{"compound": "α-cristobalite SiO2(101) slab bearing 4.9 single silanols (≡Si-OH) per square nanometer of surface", "system": "band of the bend of OH bonded to Si (mixed with the Si-O stretch of OH bonded to Si; motion of the slab's own bonds; one mode per cell) at the reacting site before the step O-SiMe3* + ZrCp(NMe2)3 → O-Zr(C5H5)(NMe2)2* + SiMe3(NMe2) (earlier: SiMe3(NMe2) binds at O-H and loses NMe2 as HNMe2), A_cell = 1.6 nm²", "method": "PBEsol", "remark": "not checked against measurements", "infrared intensity I_⊥ (per cell, field perpendicular to the surface plane) [km/mol]": 5.2}